[rev-vdW-DF2 on r2SCAN+rVV10 geometries] one CH₄ molecule on suspended monolayer 1H-MoS₂ with a single-ring hole, three Mo and three S columns in top view removed (remark: r2SCAN+rVV10 missed its lab check on the few such cases measured; the empty sheet may be in a higher spin state; the well may be in a higher spin state; the molecule can also react with the sheet): adsorption energy (in its physisorption well, negative if bound) = -0.340 eV